DFT results

Compound	Space group	Functional	Remark	Bulk modulus [GPa]	measured
Al1 Y1	No. 221	SevenNet-0 (machine-learned potential)	-	61	-
ordered Sr₀.₅Ca₁.₅AuP	No. 8	PET-OMat-S (machine-learned potential)	-	34	-
C3 Mo1 Ti3	No. 63	DFT (PBEsol)	-	249	-
ZnSiO3	Pnma	MACE-MPA-0 (machine-learned potential)	-	233	ZnSiO3 (ilmenite): bulk modulus 216 GPa (K' assumed 4, static compression XRD)
Ba2InSnAs	P21/m	r2SCAN meta-GGA	-	26	-
ordered Cs₀.₅Li₀.₅CuBr₂	No. 23	DFT (PBEsol)	-	10	-
Ir3Co2	R-3m	PET-OMat-S (machine-learned potential)	-	244	-
Ba2Au3	Cmcm	PET-OMAD-S (machine-learned potential)	-	39	-
Al1 Ga1 La1 Pd1	No. 160	PET-OMAD-S (machine-learned potential)	-	82	-
ZrNi2Cu	I4/mmm	MACE-MPA-0 (machine-learned potential)	-	156	-
Ag1 Cd2 S4 Tl1	No. 121	r2SCAN meta-GGA	-	58	-
V9Mo2	C2/m	DFT (PBEsol)	-	211	-
MgSc2In	C2/m	r2SCAN meta-GGA	-	63	-
Ag1 Al2 Cu3	No. 156	DFT (PBEsol)	-	127	-
CoPt2Cu2	R-3m	DFT (PBEsol)	-	223	-
Cs2Zn2STe2	C2/m	DFT (PBEsol)	-	21	-
Br2 Cl1 Ge1 I1 Rb2	No. 71	optB88-vdW	-	21	-
Ta2NbWC4	P4mm	PET-OMAD-S (machine-learned potential)	-	310	-
Al4 Ca2 Pd5 Pt1	No. 65	SevenNet-0 (machine-learned potential)	-	110	-
Ca1 N3 Ti2	No. 71	PET-MAD-S 1.6 (machine-learned potential)	-	160	-
YInGa2Al2N6	C2	DFT (PBEsol)	-	165	-
Pb3CdSnS5	R3m	MACE-MPA-0 (machine-learned potential)	-	54	-
Fr3 I1 O1	No. 194	DFT (PBEsol)	-	11	-
Cd6 S9 Se2 Te1 Zn6	No. 157	Stillinger-Weber (force field)	-	73	-
Hf6 N1 Zr2	No. 225	DFT (PBEsol)	-	124	-
In2 S1 Si1	No. 115	PET-OMAD-S+D3(BJ) (machine-learned potential)	-	54	-
Y2CuAs2	P63/mmc	DFT (PBEsol)	-	97	-
Al3 Pt1 Ti2	No. 194	EAM (force field)	doubtful: it relaxed to a cell whose proportions differ from the given one's by over 8%	99	-
Ag4 Ti1	No. 71	SevenNet-l3i5 (machine-learned potential)	-	104	-
Al1 Cs1 Te2	No. 140	PET-MAD-S 1.6 (machine-learned potential)	-	19	-
Au1 C2 Na1	No. 123	DFT (PBEsol)	-	52	-
H2 Hf1 S2	No. 12	r²SCAN+D3(BJ)	-	20	-